First-principles data

Crystal & Symmetry & System & Theory & Result \\
\hline
CoIrAs6 & C2/m & 193Ir Mössbauer spectrum & r2SCAN & Ir isomer shift δ (vs. Ir metal) 0.03 mm/s \\
La2Ir & Pnma, orthorhombic & Mössbauer hyperfine parameters of 193Ir & r2SCAN & Ir isomer shift δ (vs. Ir metal) 3.70 mm/s \\
Ti6IrAl & Amm2, orthorhombic & Mössbauer hyperfine parameters of 193Ir & r2SCAN & Ir isomer shift δ (vs. Ir metal) 1.71 mm/s \\
Fe4Ir2InSi & P-4m2, tetragonal & Mössbauer hyperfine parameters of 193Ir & r2SCAN & Ir isomer shift δ (vs. Ir metal) 0.15 mm/s \\
Zr2IrGa & P21/m & 193Ir Mössbauer spectrum & r2SCAN & Ir isomer shift δ (vs. Ir metal) 2.11 mm/s \\
La2IrPt3Sn4 & P-4m2, tetragonal & Mössbauer hyperfine parameters of 193Ir & r2SCAN & Ir isomer shift δ (vs. Ir metal) -0.56 mm/s \\
YIr2Ga2 & I4/mmm, tetragonal & Mössbauer hyperfine parameters of 193Ir & r2SCAN & Ir isomer shift δ (vs. Ir metal) -0.36 mm/s \\
Ca2Ir2Zn3 & C2/m, monoclinic & Mössbauer hyperfine parameters of 193Ir & r2SCAN & Ir isomer shift δ (vs. Ir metal) 0.73 mm/s \\
Ba3CaIr2O9 & C2/c & 193Ir Mössbauer spectrum & r2SCAN & Ir isomer shift δ (vs. Ir metal) 0.13 mm/s \\
IrZn2 & I4/mmm, tetragonal & Mössbauer hyperfine parameters of 193Ir & r2SCAN & Ir isomer shift δ (vs. Ir metal) -1.02 mm/s \\
Mg8Ir2Ga & C2/m, monoclinic & Mössbauer hyperfine parameters of 193Ir & r2SCAN & Ir isomer shift δ (vs. Ir metal) 0.52 mm/s \\
Nb3Mn8Ir & P3m1, trigonal & Mössbauer hyperfine parameters of 193Ir & r2SCAN & Ir isomer shift δ (vs. Ir metal) 0.23 mm/s \\
BaNi2Ir & R3m, rhombohedral & Mössbauer hyperfine parameters of 193Ir & r2SCAN & Ir isomer shift δ (vs. Ir metal) 2.13 mm/s \\
Ca3Ir2Ge4 & C2/m, monoclinic & Mössbauer hyperfine parameters of 193Ir & r2SCAN & Ir isomer shift δ (vs. Ir metal) -0.07 mm/s \\
Ca3IrO6 & P21/c, monoclinic & Mössbauer hyperfine parameters of 193Ir & r2SCAN & Ir isomer shift δ (vs. Ir metal) 0.98 mm/s \\
Sc5Ir2 & C2/c, monoclinic & Mössbauer hyperfine parameters of 193Ir & r2SCAN & Ir isomer shift δ (vs. Ir metal) 2.96 mm/s \\
RuIrZnSn & F-43m, cubic & Mössbauer hyperfine parameters of 193Ir & r2SCAN & Ir isomer shift δ (vs. Ir metal) -1.31 mm/s; Mössbauer quadrupole splitting of iridium 0.00 mm/s \\
BaCoIrGe2 & I-4m2, tetragonal & Mössbauer hyperfine parameters of 193Ir & r2SCAN & Ir isomer shift δ (vs. Ir metal) 0.05 mm/s \\
Sc4IrCu2Ga & R-3m & 193Ir Mössbauer spectrum & r2SCAN & Ir isomer shift δ (vs. Ir metal) 2.25 mm/s \\
Sr2IrAuC & P4/mmm, tetragonal & Mössbauer hyperfine parameters of 193Ir & r2SCAN & Ir isomer shift δ (vs. Ir metal) 1.85 mm/s \\
Ca2Ir2Sn3 & C2/m, monoclinic & Mössbauer hyperfine parameters of 193Ir & r2SCAN & Ir isomer shift δ (vs. Ir metal) -0.27 mm/s \\
SrRh2IrGa4 & R-3m, rhombohedral & Mössbauer hyperfine parameters of 193Ir & r2SCAN & Ir isomer shift δ (vs. Ir metal) -1.12 mm/s \\
Zr4NiIr & I422 & 193Ir Mössbauer spectrum & r2SCAN & Ir isomer shift δ (vs. Ir metal) 2.65 mm/s \\
Sr2IrPdGa4 & Amm2 & 193Ir Mössbauer spectrum & r2SCAN & Ir isomer shift δ (vs. Ir metal) 0.62 mm/s \\
PtIrO4 & P2/m, monoclinic & Mössbauer hyperfine parameters of 193Ir & r2SCAN & Ir isomer shift δ (vs. Ir metal) -0.88 mm/s \\
SrCrIrO6 & P312, trigonal & Mössbauer hyperfine parameters of 193Ir & r2SCAN & Ir isomer shift δ (vs. Ir metal) 0.64 mm/s \\
Ba2IrPdAl4 & Amm2, orthorhombic & Mössbauer hyperfine parameters of 193Ir & r2SCAN & Ir isomer shift δ (vs. Ir metal) 1.02 mm/s \\
TiCoRhIr & Pmmm & 193Ir Mössbauer spectrum & r2SCAN & Ir isomer shift δ (vs. Ir metal) 1.18 mm/s \\
CaTiIr & P4/nmm, tetragonal & Mössbauer hyperfine parameters of 193Ir & r2SCAN & Ir isomer shift δ (vs. Ir metal) 2.86 mm/s \\
La2Ni4IrSn3 & P-4m2, tetragonal & Mössbauer hyperfine parameters of 193Ir & r2SCAN & Ir isomer shift δ (vs. Ir metal) 0.71 mm/s \\
FeRhIr & P3m1, trigonal & Mössbauer hyperfine parameters of 193Ir & r2SCAN & Ir isomer shift δ (vs. Ir metal) 0.52 mm/s \\
Ti4Ir2Zn3 & C2/m, monoclinic & Mössbauer hyperfine parameters of 193Ir & r2SCAN & Ir isomer shift δ (vs. Ir metal) 2.31 mm/s \\